## orthorhombic MgPdZnIn [Pmmm, No. 47]
DFT-r2SCAN results
unscreened free-electron (Drude) plasma energy: 7.75 eV
lowest principal unscreened plasma frequency: 7.04 eV
lowest volume plasmon energy Ep: 12.57 eV
−ε1/ε2 at 633 nm: 1.2
solar absorptance at zero transmittance: 25 %
daylight transmittance of a 10 nm film: 26 %

## hexagonal Zr5Pb3Te [P63/mcm, No. 193]
DFT-r2SCAN results
unscreened free-electron (Drude) plasma energy: 2.10 eV
lowest principal unscreened plasma frequency: 1.82 eV
lowest volume plasmon energy Ep: 15.95 eV
solar absorptance at zero transmittance: 48 %
daylight transmittance of a 10 nm film: 29 %
hyperbolic bandwidth: 0.00 eV

## hexagonal Hf2Be17 [P63/mmc, No. 194]
DFT-r2SCAN results
unscreened free-electron (Drude) plasma energy: 4.21 eV
lowest principal unscreened plasma frequency: 3.94 eV
lowest volume plasmon energy Ep: 18.89 eV
solar absorptance at zero transmittance: 44 %
daylight transmittance of a 10 nm film: 24 %
hyperbolic bandwidth: 0.00 eV

## Ca2MgSn5 [Pbam]
DFT-r2SCAN results
unscreened free-electron (Drude) plasma energy: 4.60 eV
lowest principal unscreened plasma frequency: 4.40 eV
lowest volume plasmon energy Ep: 13.06 eV
−ε1/ε2 at 633 nm: 1.4
solar absorptance at zero transmittance: 20 %
daylight transmittance of a 10 nm film: 21 %

## tetragonal MoNiPt2 [I4/mmm, No. 139]
DFT-r2SCAN results
unscreened free-electron (Drude) plasma energy: 4.76 eV
lowest principal unscreened plasma frequency: 3.76 eV
solar absorptance at zero transmittance: 36 %
daylight transmittance of a 10 nm film: 9 %
hyperbolic bandwidth: 0.00 eV
mean ε2 over 800–2500 nm (interband only, no Drude term): 43

## tetragonal HfZrAuIn [P4mm, No. 99]
DFT-r2SCAN results
unscreened free-electron (Drude) plasma energy: 4.52 eV
lowest principal unscreened plasma frequency: 3.59 eV
lowest volume plasmon energy Ep: 13.13 eV
−ε1/ε2 at 633 nm: 0.19
solar absorptance at zero transmittance: 42 %
daylight transmittance of a 10 nm film: 34 %

## tetragonal Pd2CuZn [P4/mmm, No. 123]
DFT-r2SCAN results
unscreened free-electron (Drude) plasma energy: 5.34 eV
lowest principal unscreened plasma frequency: 5.25 eV
−ε1/ε2 at 633 nm: 0.45
solar absorptance at zero transmittance: 37 %
daylight transmittance of a 10 nm film: 27 %
hyperbolic bandwidth: 0.00 eV

## EuGe2-type calcium disilicide [P-3m1, No. 164]
DFT-r2SCAN results
unscreened free-electron (Drude) plasma energy: 2.99 eV
lowest principal unscreened plasma frequency: 2.41 eV
lowest volume plasmon energy Ep: 0.74 eV
interband threshold energy Eib: 0.80 eV
above-plasmon transparency window width: 0.07 eV
solar absorptance at zero transmittance: 59 %

## tetragonal Ca2Zn3GaAl4 [P-4m2, No. 115]
DFT-r2SCAN results
unscreened free-electron (Drude) plasma energy: 5.30 eV
lowest principal unscreened plasma frequency: 4.02 eV
lowest volume plasmon energy Ep: 13.13 eV
solar absorptance at zero transmittance: 40 %
daylight transmittance of a 10 nm film: 17 %
hyperbolic bandwidth: 0.00 eV

## orthorhombic SrZn2In [Pmma, No. 51]
DFT-r2SCAN results
unscreened free-electron (Drude) plasma energy: 5.59 eV
lowest principal unscreened plasma frequency: 5.34 eV
lowest volume plasmon energy Ep: 11.09 eV
−ε1/ε2 at 633 nm: 0.44
solar absorptance at zero transmittance: 33 %
daylight transmittance of a 10 nm film: 22 %

## tetragonal CaZnAs2 [P4/nmm, No. 129]
DFT-r2SCAN results
unscreened free-electron (Drude) plasma energy: 5.10 eV
lowest principal unscreened plasma frequency: 0.47 eV
lowest volume plasmon energy Ep: 2.01 eV
above-plasmon transparency window width: 0.00 eV
solar absorptance at zero transmittance: 50 %
daylight transmittance of a 10 nm film: 67 %

## monoclinic Ag5PdSe5 [C2/m, No. 12]
DFT-r2SCAN results
unscreened free-electron (Drude) plasma energy: 4.02 eV
lowest principal unscreened plasma frequency: 2.92 eV
lowest volume plasmon energy Ep: 15.54 eV
−ε1/ε2 at 633 nm: 0.05
solar absorptance at zero transmittance: 47 %
daylight transmittance of a 10 nm film: 42 %

## C15 LaNi2 [Fd-3m, No. 227]
DFT-r2SCAN results
unscreened free-electron (Drude) plasma energy: 3.65 eV
lowest volume plasmon energy Ep: 12.69 eV
solar absorptance at zero transmittance: 39 %
daylight transmittance of a 10 nm film: 17 %
mean ε2 over 800–2500 nm (interband only, no Drude term): 50

## monoclinic Au7Sn [C2/m, No. 12]
DFT-r2SCAN results
unscreened free-electron (Drude) plasma energy: 7.04 eV
lowest principal unscreened plasma frequency: 6.69 eV
−ε1/ε2 at 633 nm: 1.4
solar absorptance at zero transmittance: 24 %
daylight transmittance of a 10 nm film: 34 %
hyperbolic bandwidth: 0.00 eV

## monoclinic Mg3IrGa3 [C2/m, No. 12]
DFT-r2SCAN results
unscreened free-electron (Drude) plasma energy: 4.96 eV
lowest principal unscreened plasma frequency: 3.25 eV
lowest volume plasmon energy Ep: 14.51 eV
−ε1/ε2 at 633 nm: 0.55
solar absorptance at zero transmittance: 32 %
daylight transmittance of a 10 nm film: 26 %

## tetragonal CaPdPtGa2 [P4/nmm, No. 129]
DFT-r2SCAN results
unscreened free-electron (Drude) plasma energy: 4.28 eV
lowest principal unscreened plasma frequency: 3.72 eV
lowest volume plasmon energy Ep: 13.68 eV
−ε1/ε2 at 633 nm: 0.89
solar absorptance at zero transmittance: 31 %
daylight transmittance of a 10 nm film: 34 %

## monoclinic Zr6CO2N3 [C2/m, No. 12]
DFT-r2SCAN results
unscreened free-electron (Drude) plasma energy: 4.94 eV
lowest principal unscreened plasma frequency: 4.42 eV
lowest volume plasmon energy Ep: 15.27 eV
−ε1/ε2 at 633 nm: 1.7
solar absorptance at zero transmittance: 25 %
daylight transmittance of a 10 nm film: 40 %

## tetragonal Zr4RhZn [P4/mmm, No. 123]
DFT-r2SCAN results
unscreened free-electron (Drude) plasma energy: 3.78 eV
lowest principal unscreened plasma frequency: 2.99 eV
lowest volume plasmon energy Ep: 15.61 eV
solar absorptance at zero transmittance: 40 %
daylight transmittance of a 10 nm film: 17 %
hyperbolic bandwidth: 0.00 eV

## ZrNi2 [Cmcm]
DFT-r2SCAN results
unscreened free-electron (Drude) plasma energy: 3.78 eV
lowest principal unscreened plasma frequency: 2.97 eV
lowest volume plasmon energy Ep: 15.89 eV
−ε1/ε2 at 633 nm: 0.17
solar absorptance at zero transmittance: 36 %
daylight transmittance of a 10 nm film: 19 %

## rhombohedral ordered Ba0.5Ca0.5Au2Sn [R-3m, No. 166]
DFT-r2SCAN results
unscreened free-electron (Drude) plasma energy: 4.04 eV
lowest principal unscreened plasma frequency: 2.88 eV
lowest volume plasmon energy Ep: 11.32 eV
−ε1/ε2 at 633 nm: 0.84
solar absorptance at zero transmittance: 32 %
daylight transmittance of a 10 nm film: 32 %

## Cu2Sb-type dimanganese antimonide
DFT-r2SCAN results
unscreened free-electron (Drude) plasma energy: 2.86 eV
lowest principal unscreened plasma frequency: 2.58 eV
lowest volume plasmon energy Ep: 15.39 eV
solar absorptance at zero transmittance: 53 %
daylight transmittance of a 10 nm film: 28 %
hyperbolic bandwidth: 0.00 eV

## orthorhombic Nb3Ru5 [Cmmm, No. 65]
DFT-r2SCAN results
unscreened free-electron (Drude) plasma energy: 4.58 eV
lowest principal unscreened plasma frequency: 4.17 eV
lowest volume plasmon energy Ep: 10.98 eV
solar absorptance at zero transmittance: 38 %
daylight transmittance of a 10 nm film: 9 %
hyperbolic bandwidth: 0.00 eV

## tetragonal LaAu2InAl [P4/nmm, No. 129]
DFT-r2SCAN results
unscreened free-electron (Drude) plasma energy: 5.07 eV
lowest principal unscreened plasma frequency: 4.46 eV
lowest volume plasmon energy Ep: 11.33 eV
−ε1/ε2 at 633 nm: 0.35
solar absorptance at zero transmittance: 39 %
daylight transmittance of a 10 nm film: 34 %

## tetragonal La2Mg2Co [P4/mmm, No. 123]
DFT-r2SCAN results
unscreened free-electron (Drude) plasma energy: 3.61 eV
lowest principal unscreened plasma frequency: 3.13 eV
lowest volume plasmon energy Ep: 11.46 eV
−ε1/ε2 at 633 nm: 0.63
solar absorptance at zero transmittance: 37 %
daylight transmittance of a 10 nm film: 36 %